DFT results

compound  case  theory  remark  electron affinity from the bulk band edge for the surface with the higher vacuum level [eV]  electron affinity from the bulk CBM at the surface with the lower vacuum level [eV]
a free-standing (111) film of 5 cation layers cut from monoclinic (P21/c) Hf0.5Zr0.5O2  Hf and Zr in alternate planes, with 3 HCl taken up on each face per 49 Å² cell  one-shot HSE06 on r2SCAN+rVV10 orbitals and geometries  not checked against measurements; sensitive to the arrangement of H; the k-mesh can miss a band edge  4.38  3.53